Within r²SCAN+rVV10, the reaction O-H* + Si3H8 → O-SiH2(SiH3)* + SiH4 (first ligand exchange) on amorphous SiO2 with 4.1 OH per nm² (1.45 nm² cell) (remark: not checked against measurements; one patch of a glass that a learned potential made) is found to have an adsorption energy prior to reaction (negative values indicate binding) of -0.67 eV, an energy of the separated products relative to the separated reactants of -1.08 eV, a reaction energy from isolated reactants to adsorbed products (before desorption) of -1.25 eV and a volatile by-product desorption energy of 0.17 eV.